Ru4Sr2Si2AsP [#38], -3% [010] uniaxial strain, lateral dimensions fixed by r2SCAN+D3(BJ) → calculated band gap 0.0 eV